1. germanium-I, substitutional Bi atom, q = +1, no scattering by free electrons or holes: r2SCAN + T-matrix and Boltzmann transport (remark: this method missed its lab check on dopants that give free carriers) threshold defect concentration (lowering the lattice thermal conductivity at 300 K by 10%) 8e+18 cm⁻³, threshold defect concentration (lowering the lattice thermal conductivity at 300 K by 50%) 1.8e+20 cm⁻³
2. 3C-SiC in F-43m, Pt on C's site, charge +2, no free-carrier scattering: HSE06 (partly with r2SCAN force constants) + T-matrix and Boltzmann transport (remark: the same calculation in r2SCAN missed its lab check on dopants that give free carriers; the defect's scattering is probably a little low; from a small supercell, whose images affect the defect strongly) threshold defect concentration (lowering the lattice thermal conductivity at 300 K by 10%) 2.9e+18 cm⁻³, threshold defect concentration (lowering the lattice thermal conductivity at 300 K by 50%) 3.9e+19 cm⁻³
3. zinc-blende Ge$_{0.5}$Si$_{0.5}$ in F$\bar{4}$3m, #216, Sb substitutional on Si, ordered host, defect in charge state +1, excluding free-carrier scattering: PBEsol (partly with r2SCAN force constants) + T-matrix and Boltzmann transport (remark: the same calculation in r2SCAN missed its lab check on dopants that give free carriers; the real, disordered material conducts heat much less well) threshold defect concentration (lowering the lattice thermal conductivity at 300 K by 10%) 2.8e+18 cm⁻³, threshold defect concentration (lowering the lattice thermal conductivity at 300 K by 50%) 7.2e+19 cm⁻³
4. wurtzite AlN in P63mc, V on Al's site, neutral, 2 unpaired electrons, averaged over directions: PBEsol (partly with r2SCAN force constants) + T-matrix and Boltzmann transport (remark: the same calculation in r2SCAN missed its lab check; leaves out scattering by the defect's spin or reorientation) threshold defect concentration (lowering the lattice thermal conductivity at 300 K by 10%) 7.2e+18 cm⁻³, threshold defect concentration (lowering the lattice thermal conductivity at 300 K by 50%) 1.3e+20 cm⁻³